DFT results

[PET-OMat-S (machine-learned potential)] WGe (P-6m2): min. optical phonon freq. at Γ (imag. as negative) = 182.5 cm⁻¹
[CHGNet 0.3.0 (machine-learned potential)] SnSi₃ (R3m), +1.5% uniaxial strain along [0001]: min. optical phonon freq. at Γ (imag. as negative) = 56.98 cm⁻¹
[DFT-PBEsol] 4H-SiC (P63mc), +2% biaxial strain in the (11-20) plane, other dimensions held: min. optical phonon freq. at Γ (imag. as negative) = 187.0 cm⁻¹, mean clamped-ion dielectric constant = 7.330 [experiment: unstrained SiC (4H, P63mc): electronic permittivity 6.56 (in the basal plane)]
[PBE+D3(BJ)] HfSSe (P3m1): min. optical phonon freq. at Γ (imag. as negative) = 108.4 cm⁻¹, mean clamped-ion dielectric constant = 11.01 [experiment: HfSSe (CdI2 type, P-3m1): electronic permittivity 9.8 (in the basal plane, 298 K, infrared reflectance)]
[DFT-r2SCAN] In3GaN3As (P3m1), +4.5% shear strain between [0001] and [11-20]: min. optical phonon freq. at Γ (imag. as negative) = 36.81 cm⁻¹
[PET-MAD-S 1.6 (machine-learned potential)] Ge2Si (I-4m2), -1% biaxial strain in the (110) plane: min. optical phonon freq. at Γ (imag. as negative) = 84.60 cm⁻¹
[PET-MAD-S 1.6 (machine-learned potential)] LuYF₆ (P2/m): min. optical phonon freq. at Γ (imag. as negative) = -48.17 cm⁻¹
[DFT-PBEsol] AlGaPSb (R3m), -1.5% biaxial strain in the (10-10) plane: min. optical phonon freq. at Γ (imag. as negative) = 59.60 cm⁻¹
[PET-MAD-S 1.6+D3(BJ) (machine-learned potential)] WMoS₄ (P-6m2), +2% biaxial strain in the (0001) plane, other dimensions held: min. optical phonon freq. at Γ (imag. as negative) = 25.55 cm⁻¹
[PET-MAD-S 1.6 (machine-learned potential)] NaPd₂ (P6₃/mmc): min. optical phonon freq. at Γ (imag. as negative) = 32.07 cm⁻¹
[DFT-PBE] chalcopyrite copper gallium telluride (I-42d), -1.6% biaxial strain in the (001) plane: min. optical phonon freq. at Γ (imag. as negative) = 55.35 cm⁻¹
[DFT-PBEsol] niobium phosphide (I4₁md), at 7.5 GPa: min. optical phonon freq. at Γ (imag. as negative) = 190.1 cm⁻¹
[PET-MAD-S 1.6 (machine-learned potential)] NaSr2SiI (P4mm), +2.25% shear strain between [100] and [001]: min. optical phonon freq. at Γ (imag. as negative) = 43.50 cm⁻¹
[DFT (LDA)] AlGa₂Sb₃ (P3m1): min. optical phonon freq. at Γ (imag. as negative) = 41.01 cm⁻¹
[DFT-PBEsol] LuScSi2O7 (C2): min. optical phonon freq. at Γ (imag. as negative) = 123.2 cm⁻¹, mean clamped-ion dielectric constant = 3.424
[DFT (LDA)] nickel monosilicide (Pmmn), -2.25% uniaxial strain along [100]: min. optical phonon freq. at Γ (imag. as negative) = 177.3 cm⁻¹
[DFT (LDA)] platinum diselenide (P-3m1), on the lattice of PtS2: min. optical phonon freq. at Γ (imag. as negative) = 192.0 cm⁻¹
[PET-OMat-S (machine-learned potential)] AlCuCo (I4mm): min. optical phonon freq. at Γ (imag. as negative) = 196.9 cm⁻¹
[PBE+D3(BJ)] 1T-hafnium diselenide (P-3m1), +2.25% shear strain between [11-20] and [0001]: min. optical phonon freq. at Γ (imag. as negative) = 95.93 cm⁻¹
[MS2] galena (PbS) (Fm-3m), +2.25% biaxial strain in the (001) plane: min. optical phonon freq. at Γ (imag. as negative) = -42.78 cm⁻¹
[DFT-r2SCAN] SnSi₅ (P3m1), +2.4% biaxial strain in the (0001) plane, other dimensions held: min. optical phonon freq. at Γ (imag. as negative) = 74.34 cm⁻¹
[Stillinger-Weber (force field)] zinc-blende ZnS (F-43m), +1.6% uniaxial strain along [001], other dimensions held: min. optical phonon freq. at Γ (imag. as negative) = 465.4 cm⁻¹
[PET-OMat-S (machine-learned potential)] Co₃SnO₄ (P3m1): min. optical phonon freq. at Γ (imag. as negative) = -71.72 cm⁻¹
[DFT-r2SCAN] TaTeSe, nanosheet, on the lattice of MoTeSe: min. optical phonon freq. at Γ (imag. as negative) = -97.98 cm⁻¹
[DFT-PBEsol] Ni₂LuSi₂ (I4/mmm), -2% biaxial strain in the (001) plane: min. optical phonon freq. at Γ (imag. as negative) = 145.0 cm⁻¹
[DFT-PBE] GeSi3 (R3m), -2% biaxial strain in the (0001) plane: min. optical phonon freq. at Γ (imag. as negative) = 93.75 cm⁻¹
[MACE-MPA-0 (machine-learned potential)] ZrGe3Si2N8 (Pm): min. optical phonon freq. at Γ (imag. as negative) = 66.35 cm⁻¹
[DFT-PBE] rock-salt cesium iodide, +3% biaxial strain in the (001) plane: min. optical phonon freq. at Γ (imag. as negative) = 41.01 cm⁻¹
[DFT-PBEsol] lead zirconate (P4mm), on the lattice of PbTiO3: min. optical phonon freq. at Γ (imag. as negative) = 66.35 cm⁻¹, mean clamped-ion dielectric constant = 6.653, n∞ (orientational average) = 2.579, birefringence Δn (ne − no) = -0.090 [experiment: unstrained PbZrO3 (Pbam): electronic permittivity 4.8, refractive index 2.16 (at 589 nm, least principal value)]
[SevenNet-0 (machine-learned potential)] zinc germanium nitride (R3m): min. optical phonon freq. at Γ (imag. as negative) = 128.2 cm⁻¹
[DFT-r2SCAN] HgZnSeTe (R3m), +2% uniaxial strain along [11-20]: min. optical phonon freq. at Γ (imag. as negative) = 28.48 cm⁻¹
[PET-OMat-S (machine-learned potential)] CoCu2Pd3In6 (P2/m): min. optical phonon freq. at Γ (imag. as negative) = 38.77 cm⁻¹